DFT results

According to SCAN+rVV10, a (100) film of Ni2Si (about 8 Å thick) has a density of states within about 0.2 eV of the Fermi level of 0.347 states/eV per atom.
According to PBEsol, tetragonal Co$_{2}$CsP$_{2}$ (space group I4/mmm, tetragonal) has a density of states within about 0.2 eV of the Fermi level of 0.436 states/eV per atom.
At the HSE06 level, the (11$\bar{2}$0) surface plane of hexagonal In$_{2}$Rh$_{4}$LaCa (space group P$\bar{6}$m2, hexagonal) (9.1 Å film) shows a density of states within about 0.2 eV of the Fermi level of 0.555 states/eV per atom.
At the PBEsol level, the (0 1 0) surface plane of orthorhombic AlZn$_{2}$PdPt$_{2}$Ti$_{3}$ (space group Amm2, orthorhombic) (12.8 Å film) shows a density of states within about 0.2 eV of the Fermi level of 0.840 states/eV per atom.
At the HSE06 level, the (11-20) surface of LaNiCuGa (space group R3m) (8.4 Å film) shows a density of states within about 0.2 eV of the Fermi level of 0.585 states/eV per atom.
According to PBEsol, orthorhombic CrV (space group Imma, orthorhombic) has a density of states within about 0.2 eV of the Fermi level of 0.797 states/eV per atom and a mean Fermi velocity of 4.235 10⁵ m/s.
At the HSE06 level, the (110) surface of Fe2CoAl (space group F-43m) (6.0 Å film) shows a density of states within about 0.2 eV of the Fermi level of 0.262 states/eV per atom, a spin polarisation near the Fermi level of 10.68 % and a largest spin moment on one atom of 3.152 μB.
At the HSE06 level, the (100) surface of PdAu2Al6 (space group Immm) (4.2 Å film) shows a density of states within about 0.2 eV of the Fermi level of 0.464 states/eV per atom.
At the r2SCAN level, tetragonal AgMg$_{3}$Sr$_{4}$ (space group P4/mmm, tetragonal) shows a density of states within about 0.2 eV of the Fermi level of 0.798 states/eV per atom.
According to r2SCAN, the (1 1 0) surface plane of cubic Mo$_{2}$WNb (space group F$\bar{4}$3m, cubic) (9.0 Å film) (remark: doubtful) has a density of states within about 0.2 eV of the Fermi level of 0.686 states/eV per atom.
According to PBEsol, FeCr2S4 (space group C2/m) has a density of states within about 0.2 eV of the Fermi level of 0.655 states/eV per atom.
At the r2SCAN level, tetragonal Al$_{2}$ZnTi$_{3}$ (space group P4/mmm, tetragonal) shows a density of states within about 0.2 eV of the Fermi level of 0.846 states/eV per atom.
According to SOGGA, the (0 1 0) surface plane of monoclinic Sc$_{3}$GeTe$_{2}$ (space group C2/c, monoclinic) (12.0 Å film) has a density of states within about 0.2 eV of the Fermi level of 0.671 states/eV per atom.
At the r2SCAN level, the (1 1 0) surface plane of tetragonal SnIn$_{4}$Te$_{5}$ (space group I4/mmm, tetragonal) (12.4 Å film) shows a density of states within about 0.2 eV of the Fermi level of 0.423 states/eV per atom.
According to r2SCAN, orthorhombic Al$_{2}$PdPt$_{2}$Zr$_{3}$Mg (space group Amm2, orthorhombic) has a density of states within about 0.2 eV of the Fermi level of 0.490 states/eV per atom.
At the PBEsol level, the (1 0 0) surface plane of tetragonal Co$_{2}$YSi$_{2}$ (space group I4/mmm, tetragonal) (7.7 Å film) shows a density of states within about 0.2 eV of the Fermi level of 0.788 states/eV per atom.